Computed values

* Ti2N2O [#9], under biaxial strain of -2.4% in the (001) plane: DFT (PBE) maximum first-shell N–neighbour separation r_max 2.289 Å, lattice strain perpendicular to the (001) planes 2.030 %
* AlB3N4 [#44], at 1.5 gigapascals: PBE+D3(BJ) maximum first-shell N–neighbour separation r_max 1.566 Å, relative change in volume ΔV/V_0 -4.371 %
* Sc7AlN8 [#12], +0.5% uniaxial strain parallel to [010]: DFT (PBEsol) maximum first-shell N–neighbour separation r_max 2.278 Å, mean transverse strain ε_trans -0.097 %
* Sn2GeSi3N8 [#5], under biaxial strain of +1.6% in the (001) plane: DFT (PBE) maximum first-shell N–neighbour separation r_max 2.066 Å, lattice strain perpendicular to the (001) planes -0.997 %
* Hf5ZrN6 [#10], -0.5% uniaxial strain parallel to [010]: DFT (r2SCAN) maximum first-shell N–neighbour separation r_max 2.315 Å, mean transverse strain ε_trans 0.142 %
* Ta5NbN6 [Cm], -1% uniaxial strain along [010]: DFT (PBE) maximum first-shell N–neighbour separation r_max 2.181 Å, mean transverse strain ε_trans 0.232 %
* InGa5N6 [Cm], -1% biaxial strain in the (001) plane: DFT (PBEsol) maximum first-shell N–neighbour separation r_max 2.125 Å, lattice strain perpendicular to the (001) planes 0.820 %
* Hf3ZrN4 [#12], under biaxial strain of -3% in the (010) plane: DFT (PBE) maximum first-shell N–neighbour separation r_max 2.300 Å, lattice strain perpendicular to the (010) planes 2.364 %